Computed values

- (101) surface of α-cristobalite SiO2 with a single-silanol density of 4.9 nm⁻², C atom (in C12H15Hf; bonded to H, 2 C and Hf; one of 8 alike) of the adsorbed product of the step O-Hf(MeCp)2(OMe)* → O-HfH(MeCp)2* + H2C=O (earlier: Hf(MeCp)2Me(OMe) binds at O-H and loses Me as CH4), areal coverage of 0.61 per square nanometer: PBEsol ΔSCF on r²SCAN+rVV10 geometries (remark: not checked against measurements; the product may have lower forms) core-level C 1s binding-energy shift (relative to C bonded to H, 2 C and Hf in gaseous Hf(MeCp)2Me(OMe), 1.42, 1.42 and 2.50 Å from its heavy neighbours) 0.40 eV
- pristine surface of amorphous InGaZnO4, C atom (bonded to 2 H and C, and to Zn of the surface) of intact adsorbed GaEt3, areal coverage of 0.86 per square nanometer: HSE06 ΔSCF on r²SCAN+rVV10 geometries (remark: not checked against measurements; one small patch, and a learned potential made the glass; partly dissociated, with a bond stretched by over 18%; at best metastable, as a reacted form is lower) core-level C 1s binding-energy shift (relative to C bonded to 2 H, C and Ga in gaseous GaEt3) 0.54 eV
- pristine RuAl (110) facet, C atom (in C2H7NSi; bonded to 3 H and N; one of 2 alike) of reacted SiH3(NMe2) (split into C2H7NSi (on Al and Ru) and 2 × H (on Ru)), areal coverage of 1.00 per square nanometer: RPBE ΔSCF on r²SCAN+rVV10 geometries (remark: not checked against measurements; other products may be lower) core-level C 1s binding-energy shift (relative to C bonded to 3 H and N in gaseous SiH3(NMe2), after adding the adsorbate-free surface's work function) -1.60 eV
- clean m-HfO2(-111), C atom (bonded to 3 H and N, and to Hf of the surface) of intact adsorbed HfCp(NMe2)3, areal coverage of 0.76 per square nanometer: PBEsol ΔSCF on r²SCAN+rVV10 geometries (remark: not checked against measurements) core-level C 1s binding-energy shift (relative to C bonded to 3 H and N in gaseous HfCp(NMe2)3) 0.15 eV
- Ru(0001)-p(2×2)-O (θ = 1/4, hcp sites), C atom (bonded to 2 O and C) of intact adsorbed acetic acid, areal coverage of 0.99 per square nanometer: PBEsol ΔSCF on r²SCAN+rVV10 geometries (remark: not checked against measurements) core-level C 1s binding-energy shift (relative to C bonded to 2 O and C in gaseous AcOH, after adding the adsorbate-free surface's work function) -2.29 eV
- adsorbate-free Mo(110), C atom (bonded to H and 2 C, and to Mo of the surface; one of 2 alike) of intact adsorbed HfCp2Me2, areal coverage of 0.89 per square nanometer: PBEsol ΔSCF on r²SCAN+rVV10 geometries (remark: not checked against measurements; partly dissociated, with a bond stretched by over 18%; at best metastable, as a reacted form is lower) core-level C 1s binding-energy shift (relative to C bonded to H, 2 C and Hf in gaseous HfCp2Me2, after adding the adsorbate-free surface's work function) -1.35 eV
- pristine TiN (100) facet, C atom (bonded to 2 C and N) of intact adsorbed aniline, areal coverage of 0.86 per square nanometer: PBEsol ΔSCF on r²SCAN+rVV10 geometries (remark: not checked against measurements) core-level C 1s binding-energy shift (relative to C bonded to N and 2 C in gaseous aniline, after adding the adsorbate-free surface's work function) -2.33 eV
- bare Ir(111), C atom (bonded to 2 H, C and S) of intact adsorbed BuSH, coverage 0.98 per nm²: PBEsol ΔSCF on r²SCAN+rVV10 geometries (remark: not checked against measurements) core-level C 1s binding-energy shift (relative to C bonded to 2 H, C and S in gaseous BuSH, after adding the adsorbate-free surface's work function) -0.91 eV
- diamond cubic Si, Al–C complex (Al_{Si}–C_{Si}), charge -1, atom: C with 3 Si at 1.97 Å and 1 Al at 2.09 Å, part of the defect: r²SCAN ΔSCF (remark: such values missed their lab check; one k-point can split like atoms by about 0.3 eV) core-level C 1s binding-energy shift (relative to C on Si's site at charge 0) -0.90 eV, initial-state part of the C 1s shift (relative to C on Si's site at charge 0) -0.98 eV, final-state (screening) part of the C 1s shift (relative to C on Si's site at charge 0) 0.08 eV
- adsorbate-free W(110), C atom (bonded to H and 2 C, and to W of the surface) of intact adsorbed acetylacetone (enol), areal coverage of 0.88 per square nanometer: r²SCAN ΔSCF on r²SCAN+rVV10 geometries (remark: not checked against measurements) core-level C 1s binding-energy shift (relative to C bonded to H and 2 C in gaseous Hacac, after adding the adsorbate-free surface's work function) -1.14 eV, initial-state part of the C 1s shift (relative to C bonded to H and 2 C in gaseous Hacac, after adding the adsorbate-free surface's work function) 1.77 eV, final-state (screening) part of the C 1s shift (relative to C bonded to H and 2 C in gaseous Hacac, after adding the adsorbate-free surface's work function) -2.91 eV
- NH2/NH-terminated a-Si3N4 (4.3 NH2 nm⁻², 4.3 NH nm⁻²), C atom (in C9H10O2Ru; bonded to H, 2 C and Ru; one of 5 alike) of reacted RuCpEt(CO)2 (inserted into a surface Si-N bond), areal coverage of 0.86 per square nanometer: PBEsol ΔSCF on r²SCAN+rVV10 geometries (remark: not checked against measurements; one small patch, and a learned potential made the glass; the surface is metastable, as it has a lower form; other products may be lower) core-level C 1s binding-energy shift (relative to C bonded to H, 2 C and Ru in gaseous RuCpEt(CO)2) -2.26 eV
- a-Al2O3 with OH coverage of 7.2 nm⁻², C atom (bonded to 3 H and C) of intact adsorbed BuNH2, areal coverage of 0.90 per square nanometer: HSE06 ΔSCF on r²SCAN+rVV10 geometries (remark: not checked against measurements; one small patch, and a learned potential made the glass; the surface is metastable, as it has a lower form) core-level C 1s binding-energy shift (relative to C bonded to 3 H and C in gaseous BuNH2) -0.37 eV
- clean NiSi(010) slab (Miller indices referred to the Pnma cell with b shortest), C atom (bonded to 3 H and C; one of 2 alike) of intact adsorbed acetone, areal coverage of 0.89 per square nanometer: r²SCAN ΔSCF on r²SCAN+rVV10 geometries (remark: not checked against measurements; the thin slab distorts; the surface is metastable, as it has a lower form) core-level C 1s binding-energy shift (relative to C bonded to 3 H and C in gaseous acetone, after adding the adsorbate-free surface's work function) -2.19 eV, initial-state part of the C 1s shift (relative to C bonded to 3 H and C in gaseous acetone, after adding the adsorbate-free surface's work function) 0.16 eV, final-state (screening) part of the C 1s shift (relative to C bonded to 3 H and C in gaseous acetone, after adding the adsorbate-free surface's work function) -2.35 eV
- hydrogen-passivated Si0.5Ge0.5(100)-2×1 surface (one H on each dimer atom), C atom (in C6H18N3Zr; bonded to 3 H and N; one of 6 alike) of the adsorbed product of the step Si-H* + Zr(NMe2)4 → Si-Zr(NMe2)3* + HNMe2, areal coverage of 0.82 per square nanometer: r²SCAN ΔSCF on r²SCAN+rVV10 geometries (remark: not checked against measurements; one random arrangement of the alloy; the product may have lower forms) core-level C 1s binding-energy shift (relative to C bonded to 3 H and N in gaseous Zr(NMe2)4) -0.09 eV, initial-state part of the C 1s shift (relative to C bonded to 3 H and N in gaseous Zr(NMe2)4) 0.93 eV, final-state (screening) part of the C 1s shift (relative to C bonded to 3 H and N in gaseous Zr(NMe2)4) -1.02 eV
- bare Cu(111), C atom (in CO; bonded to O, and to 3 Cu of the surface) of the adsorbed product of the step Mo(CO)6 → Mo(CO)5* + CO*, coverage 1.14 per nm²: r²SCAN ΔSCF on r²SCAN+rVV10 geometries (remark: not checked against measurements; the product may have lower forms) core-level C 1s binding-energy shift (relative to C bonded to O and Mo in gaseous hexacarbonylmolybdenum, after adding the adsorbate-free surface's work function) -2.93 eV, initial-state part of the C 1s shift (relative to C bonded to O and Mo in gaseous hexacarbonylmolybdenum, after adding the adsorbate-free surface's work function) 0.23 eV, final-state (screening) part of the C 1s shift (relative to C bonded to O and Mo in gaseous hexacarbonylmolybdenum, after adding the adsorbate-free surface's work function) -3.16 eV
- monoclinic ZrO2, C–C complex (C_{O}–C_{O}), charge -2, on the O site with 4 Zr at 2.15 to 2.27 Å and the O site with 3 Zr at 2.05 to 2.16 Å, atom: C with 1 C at 1.52 Å and 4 Zr at 2.13 to 2.29 Å, part of the defect: HSE06 ΔSCF on r²SCAN geometries (remark: such values missed their lab check) core-level C 1s binding-energy shift (relative to interstitial C at charge +4) -10.97 eV